Computed values

PBEsol gives orthorhombic Y<sub>3</sub>Sc<sub>3</sub>FeSb<sub>2</sub> (Amm2, no. 38) an E<sub>form</sub> of -0.62 eV per atom.